Calculated properties

When the CoSi2 film grown by thermal ALD from sequential CoCl2 and SiH3CH3 exposures, in that order, on Si-terminated CoSi2(111) (doses: 10 Pa for 2 s then 100 Pa for 10 s, with 5 s purges) is calculated with a mean-field microkinetic model on r2SCAN+rVV10//rev-vdW-DF2 (worse than guessing on published processes) (remark: this model missed its lab check; growth from the precursor alone may be false; some by-products' volatility is assumed; saturation is unsure, as dense layers rebuild the surface; no growth of CoSi2, with solid CoCl2 favoured; that may be false, as this functional puts deposition too far uphill; not yet steady), the net Co growth per cycle at 100 °C is 0.0075 atoms/nm² and the net Si growth per cycle at 100 °C is 0.00 atoms/nm². We ran a mean-field microkinetic model on r2SCAN+rVV10//rev-vdW-DF2 (worse than guessing on published processes) on three-step thermal ALD of CoSi with Co(CO)3(NO), SiH4 and H2 pulses, in that order, on CoSi(100) with mixed Co–Si termination (doses: 10 Pa for 2 s then 100 Pa for 10 s then 100 Pa for 10 s, with 5 s purges) (remark: this model missed its lab check; growth from the precursor alone may be false; the model has no sink for the precursor's carbon, so any that stays limits growth; saturation is unsure, as dense layers rebuild the surface; the slab's lower magnetic state isn't used; self-limited growth, off the film's composition, with solid SiO2 favoured) and found that its net Co growth per cycle at 200 °C is 4.2 atoms/nm² and its net Si growth per cycle at 200 °C is 8.5 atoms/nm².